- pristine α-quartz SiO2(0001) reconstructed to close the surface with siloxane bridges, reaction AlMe3 → AlMe2* + Me* (dissociative adsorption), slab area 1.44 nm² per cell: HSE06-D3(BJ)//r2SCAN+rVV10 with a ωB97M-V cluster correction (remark: r2SCAN+rVV10 missed its lab check on barriers; may be largely strain) activation barrier (from the adsorbed state) 2.15 eV, transition-state energy (relative to the separated reactants) 1.50 eV, overall barrier (largest rise from any state to a later one) 2.15 eV
- zinc-blende CdTe, Cr replacing Cd (CrCd): r2SCAN+rVV10 with HSE06 band edges (remark: this method missed its lab check on levels) zero phonon line (electron capture at charge +1) 1.18 eV, relaxation energy (electron capture at charge +1) 0.18 eV, mean phonon energy (electron capture at charge +1) 15 meV, lower bound on the Huang Rhys factor (electron capture at charge +1) 12.3, classical barrier to nonradiative capture (electron capture at charge +1) 1.41 eV, emission width at 300 K (electron capture at charge +1) 0.23 eV
- monoclinic HfO2 [P21/c], Ca-N pair (CaHf–NO), charge +1, spin 1, on the O site with 3 Hf at a mean 2.08 Å, about C1 symmetry, nucleus: Hf with 7 O at 2.06 to 2.30 Å and 1 N at 2.93 Å, 2.93 Å from the atom with the most spin: DFT-HSE06 (remark: the isotropic part lacks core polarization) principal ¹⁷⁷Hf hyperfine value (smallest in size) 6.40 MHz, principal ¹⁷⁷Hf hyperfine value (middle in size) 6.53 MHz, principal ¹⁷⁷Hf hyperfine value (largest in size) 9.02 MHz
- a-In-Ga-O (cation ratio In:Ga = 1:5), O atom (bonded to 3 Ga; 2.07 Å from the defect) at an O vacancy with two H 3.9 and 4.1 Å away (charge 0; as two H on metals; the missing O was bonded to 3 Ga; the metals nearest to the vacant site are Ga at 2.1 Å, Ga at 2.1 Å, Ga at 2.8 Å, Ga at 2.9 Å and Ga at 2.9 Å): DFT-r2SCAN (remark: not checked against measurements; a learned potential made the glass; includes a lasting rearrangement of the glass; with the core hole its sign may differ) initial-state O 1s binding-energy shift (relative to its element's mean in the defect-free film) 0.87 eV, initial-state O 1s binding-energy shift (relative to the same atom without the defect) 0.51 eV
- amorphous oxide with a metal composition of In:Ga:Zn = 1:4:1, O atom (bonded to 1 In and 2 Ga at 1.91 to 2.12 Å), quenched structure 8, no defects: HSE06 on r2SCAN geometries (remark: such values missed their lab check; a learned potential made the glass) quadrupole coupling C_Q of ¹⁷O 3.76 MHz
- hydroxylated (0001) surface of α-Al2O3 with OH coverages of 5.1 nm⁻² (terminal) and 5.1 nm⁻² (bridging), C atom (in C3H9Si; bonded to 3 H and Si; one of 3 alike) of reacted SiMe3Cl (split into C3H9Si (on O) and Cl (on Al)), 0.73 nm⁻² coverage: r2SCAN+rVV10 (remark: other products may be lower) shortest bond length C-H 1.09 Å, longest bond length C-H 1.10 Å, bond length C-Si 1.86 Å, height above the adsorbate-free surface's top heavy atom 2.4 Å
- monoclinic ZrO2 [P21/c], Pt on Zr's site, net spin 0 μB at charge 0 and 1 μB at charge -1: r2SCAN + one-dimensional multiphonon theory with HSE06 coupling (remark: one charge is never the lowest (negative U); from an extrapolated curve; depends on where the coupling is taken; such values missed their lab check badly, and real capture can be far faster) direct multiphonon capture cross-section at 300 K (electron capture at charge 0) 6.7e-15 cm²
- gas-phase protolysis Ni(CH2CHCH2)2 + CH3C(O)OH → Ni(CH2CHCH2)(CH3C(O)O) + CH3CHCH2: transition-state theory with Eckart tunneling on PBE0-D3(BJ)//ωB97X-D3(BJ) (remark: the same calculation in ωB97M-V missed its lab check on rates) log10 of the rate constant in cm³ molecule⁻¹ s⁻¹ (100 °C, high-pressure limit) -19.4, log10 of the rate constant in cm³ molecule⁻¹ s⁻¹ (200 °C, high-pressure limit) -18.5, log10 of the rate constant in cm³ molecule⁻¹ s⁻¹ (300 °C, high-pressure limit) -17.9, log10 of the rate constant in cm³ molecule⁻¹ s⁻¹ (400 °C, high-pressure limit) -17.4
- diamond cubic Si, Au-Li pair (Au_{Si}–Li_{i}), charge +1, spin 3/2, about C3v symmetry, nucleus: Si with 4 Si at 2.35 to 2.36 Å, 5.86 Å from the atom with the most spin, mean of 3 alike: PBEsol on HSE06 geometries (remark: the ground state is unsure; the isotropic part lacks core polarization) isotropic ²⁹Si hyperfine coupling a -5.23 MHz, axial ²⁹Si hyperfine coupling b (A∥ = a + 2b) -1.57 MHz
- TiSi2 [Cmcm], interstitial Cl, under 1 bar of Cl2, if no compound forms: DFT-r2SCAN (remark: not checked against measurements) log10 of the solubility in Cl atoms per host atom (100 °C) -86.6, log10 of the solubility in Cl atoms per host atom (400 °C) -50.3, log10 of the solubility in Cl atoms per host atom (800 °C) -33.5
- rutile SnO2, Cd replacing Sn (CdSn), charge +1, spin 3/2, about C1 symmetry, nucleus: O with 2 Sn at 2.02 to 2.06 Å and 1 Cd at 2.14 Å, 2.76 Å from the atom with the most spin: r2SCAN on HSE06 geometries (remark: in a test radical the isotropic part was over 25% off the all-electron value) isotropic ¹⁷O hyperfine coupling a -15.2 MHz, axial ¹⁷O hyperfine coupling b (A∥ = a + 2b) -11.2 MHz
- gas-phase ion-pair formation e⁻ + ZrCl4(NCMe) → ZrCl3(NCMe)⁺ + Cl⁻ + e⁻, NCMe: acetonitrile: CCSD(T)//ωB97X-D3(BJ) (remark: not checked against measurements) thermochemical threshold energy at 0 K 7.07 eV